1. Ba5AuSb3 (P63/mcm): r2SCAN meta-GGA cell volume per atom 40 Å^3/atom